{"compound": "Sc5SbBi4", "space_group": "Immm, #71", "method": "r2SCAN meta-GGA", "density of states within about 0.4 eV of the Fermi level [states/eV per atom]": 0.179}
{"compound": "La2PdAl2", "space_group": "C2/m", "system": "(110) surface, 8.4 Å film", "method": "HSE06 hybrid DFT", "density of states within about 0.2 eV of the Fermi level [states/eV per atom]": 0.572}